DFT results

rev-vdW-DF2 gives a 2D sheet of molybdenum ditelluride (MoTe$_{2}$) (2L, θ = 180°, Te atop Te) a unit-cell edge length a of 3.529 angstrom, an average nearest-neighbor distance ⟨d$_{NN}$⟩ of 2.729 angstrom, a distance between the outermost atomic planes of 11.40 angstrom and a spacing d between monolayer centers in the bilayer of 7.769 angstrom. rev-vdW-DF2 gives SnGeTeSe (Pm, #6) a crystal density of 5.917 g/cm^3, an average nearest-neighbor distance ⟨d$_{NN}$⟩ of 2.741 angstrom, a unit-cell edge length a of 4.616 angstrom, a b-axis lattice constant of 4.170 angstrom, a lattice constant c of 11.60 angstrom and a β angle of the conventional unit cell of 90.22 degrees. r²SCAN gives a 2D sheet of germanium selenide (GeSe) (parallel-stacked bilayer, Ge on top of Se) (remark: doubtful) an IP of 6.09 eV. GGA-PBE predicts that SbAsFeGaO$_{6}$ (R3, #146) (superlattice, 2/2 stacking) (remark: not the ground state) has a calculated E$_{g}$ of 0.61 eV.